Simulation summary

tetragonal CuAl2 [I4/mcm, no. 140], Sc diffusion via vacancies, Al sublattice, paired with V_Al, rich limits at the elemental references or the onset of spontaneous vacancy formation, other compounds not considered by PBEsol on r²SCAN geometries (remark: the same calculation in r2SCAN missed its lab check; an upper bound; diffusion in real samples may be far faster) -> Cu-rich activation energy for diffusion via equilibrium vacancies 1.75 eV, Al-rich activation energy for diffusion via equilibrium vacancies 2.01 eV
Ag [Fm-3m], Ir migration by the vacancy mechanism, on Ag's site, paired with a vacancy of Ag by RPBE on r²SCAN geometries (remark: the same calculation in r2SCAN missed its lab check on differences between solutes) -> activation energy for diffusion including vacancy formation, thermal equilibrium vacancies 2.02 eV, diffusion activation energy at constant vacancy concentration 1.38 eV
MoP [P-6m2], Ta migration by the vacancy mechanism, on Mo's site, paired with a vacancy of Mo, rich limits set by the pure elements or spontaneous vacancies, ignoring other compounds by optB86b-vdW on r²SCAN geometries (remark: the same calculation in r2SCAN missed its lab check; a structure wasn't relaxed in its final electronic state; diffusion in real samples may be far faster) -> Mo-rich activation energy for diffusion via equilibrium vacancies 6.25 eV, P-rich activation energy for diffusion via equilibrium vacancies 4.88 eV
orthorhombic Mo2C [Pbcn, no. 60], Ga diffusion via vacancies, replacing molybdenum, paired with a molybdenum vacancy, axes a < c < b, rich limits from the pure elements or spontaneous vacancy formation, competing compounds not considered by r2SCAN meta-GGA (remark: this method missed its lab check; diffusion in real samples may be far faster) -> Mo-rich activation energy for diffusion via equilibrium vacancies 4.95 eV, C-rich activation energy for diffusion via equilibrium vacancies 4.70 eV
hexagonal TaN [P-62m, no. 189], Ru diffusion via vacancies, Ta sublattice, paired with V_Ta, rich limits at the elemental references or the onset of spontaneous vacancy formation, other compounds not considered by r2SCAN meta-GGA (remark: this method missed its lab check; may not be converged with the cell's size; diffusion in real samples may be far faster) -> Ta-rich activation energy for diffusion via equilibrium vacancies 6.31 eV, N-rich activation energy for diffusion via equilibrium vacancies 3.61 eV
Ni2Si [Pnma], Mo migration by the vacancy mechanism, on Ni's site, paired with a vacancy of Ni, axes b < a < c, rich limits set by the pure elements or spontaneous vacancies, ignoring other compounds by optB86b-vdW on r²SCAN geometries (remark: the same calculation in r2SCAN missed its lab check; diffusion in real samples may be far faster) -> Ni-rich activation energy for diffusion via equilibrium vacancies 2.81 eV, Si-rich activation energy for diffusion via equilibrium vacancies 2.00 eV
RhSi [Pnma], Sn migration by the vacancy mechanism, on Si's site, paired with a vacancy of Si, axes b < a < c, rich limits set by the pure elements or spontaneous vacancies, ignoring other compounds by RPBE on r²SCAN geometries (remark: the same calculation in r2SCAN missed its lab check; diffusion in real samples may be far faster) -> Rh-rich activation energy for diffusion via equilibrium vacancies 2.20 eV, Si-rich activation energy for diffusion via equilibrium vacancies 3.78 eV
hexagonal Ta2AlC [P6_3/mmc, no. 194], Hf diffusion via vacancies, Hf substituting for Al together with an Al vacancy as the initial state, whose lowest-energy solute-vacancy complex places Hf on an Ta site by optB86b-vdW on r²SCAN geometries (remark: the same calculation in r2SCAN missed its lab check; diffusion in real samples may be far faster) -> activation energy of diffusion with equilibrium vacancies, referenced to bulk Al 4.04 eV